[DFT-PBEsol] ZrTiV2Co4Si4 in Pm (remark: doubtful: it includes the strain energy of another functional's geometry): energy relative to the composition-weighted average of TiVCo2Si2 and ZrVCo2Si2 in their Pmn21 forms = 3.043 meV per atom